Computed values

## NbAg₄ (I4/m, no. 87)
BEEF-vdW results
calculated Eg: 0.00 eV